Calculated properties

At the r²SCAN level, rhombohedral GdYIr3Ga (R3m, no. 160) shows a volume of 17.9 Å³ per atom.

According to GGA-PBEsol, tetragonal Sr2FeO2Cl2 (I4/mmm, no. 139) has a volume of 17.1 Å³ per atom.